Computed values

trigonal Al3As6BGa2 (P31m)
functional: PBEsol
hole eff. mass (directional harmonic avg.): 0.184 m_e
Hill shear modulus: 45.73 GPa
VRH-averaged elastic modulus E: 114.8 GPa
maximum zone-centre vibrational frequency of the computational cell: 577.9 cm-1
mixing enthalpy with respect to P3m1 GaAlAs2 and P3m1 BAlAs2: -28.28 meV per atom

Au3AsS3 (R3c)
functional: r2SCAN
hole eff. mass (directional harmonic avg.): 0.800 m_e

Ba2SrCaTi4O12 (I4/mmm)
functional: PBEsol
remark: doubtful
hole eff. mass (directional harmonic avg.): 1.112 m_e

rhombohedral ordered In0.4Ga0.2Al0.4P (R3m)
functional: r2SCAN+SOC
hole eff. mass (directional harmonic avg.): 0.292 m_e

trigonal ordered ZnS0.25Se0.25Te0.5 (P3m1)
functional: PBEsol
hole eff. mass (directional harmonic avg.): 0.234 m_e
Hill shear modulus: 26.12 GPa
VRH-averaged elastic modulus E: 68.25 GPa
elastic constant C11: 94.94 GPa
elastic constant C12: 42.93 GPa

rhombohedral cadmium chloride (R-3m), nanosheet, 2-layer
functional: r2SCAN+D3(BJ)
remark: doubtful
hole eff. mass (directional harmonic avg.): 1.155 m_e

rhombohedral scandium aluminate (R3c)
functional: PBE
hole eff. mass (directional harmonic avg.): 1.114 m_e
Hill shear modulus: 98.07 GPa
VRH-averaged elastic modulus E: 248.9 GPa
elastic constant C11: 363.5 GPa
elastic constant C12: 164.9 GPa
observed: ScAlO3 (perovskite, Pnma): shear modulus 140 GPa (isotropic aggregate value)

tetragonal copper(I) iodide, nanosheet, 5-layer
functional: LDA
hole eff. mass (directional harmonic avg.): 0.463 m_e

rhombohedral ordered In0.5Ga0.5S0.5Se0.5 (R3m)
functional: r2SCAN+D3(BJ)
hole eff. mass (directional harmonic avg.): 0.292 m_e

monoclinic AlAs5Ga5Sb (P2)
functional: r2SCAN
hole eff. mass (directional harmonic avg.): 0.146 m_e
mixing enthalpy with respect to C222 Ga5AlSb6 and C222 Ga5AlAs6: 13.74 meV per atom

W2Se3Te (C2/m), sheet, 1 layer
functional: rev-vdW-DF2
hole eff. mass (directional harmonic avg.): 0.475 m_e

cubic strontium nickel tungstate (Fm-3m)
functional: SCAN
remark: doubtful
hole eff. mass (directional harmonic avg.): 0.660 m_e

monoclinic ordered H2Mg0.5Cd0.5O2 (C2/m)
functional: PBE+D3(BJ)
remark: doubtful
hole eff. mass (directional harmonic avg.): 1.205 m_e

Ga2Al2GeO8 (C2/m)
functional: r2SCAN
hole eff. mass (directional harmonic avg.): 2.936 m_e

cubic Au4LuSc3Sn4 (P-43m)
functional: r2SCAN+rVV10
remark: doubtful: the gap is so narrow that the bands may be inverted
hole eff. mass (directional harmonic avg.): 0.315 m_e

orthorhombic ordered GeS0.25Se0.25Te0.5 (Pmm2)
functional: rev-vdW-DF2
remark: doubtful: the gap is so narrow that the bands may be inverted
hole eff. mass (directional harmonic avg.): 0.081 m_e